DFT results

With PET-MAD, by classical dynamics at 300 K, we obtain for Ta3GaC (Cmcm) (temperature: 1600) a linear CTE at 300 K (MD, universal potential) of 7.2 ppm/°C.
Calculations on Co6Al19 (C2/m) (temperature: 1000) with PET-MAD, by classical dynamics at 300 K yield a linear CTE at 300 K (MD, universal potential) of 12.3 ppm/°C.
Calculations on Zr3GaN (Cmcm) (temperature: 1600) with PET-MAD, by classical dynamics at 300 K yield a linear CTE at 300 K (MD, universal potential) of 8.9 ppm/°C.
With PET-MAD, by classical dynamics at 300 K, we obtain for Zr4SiN2 (Cmcm) (temperature: 1600) a linear CTE at 300 K (MD, universal potential) of 9.7 ppm/°C.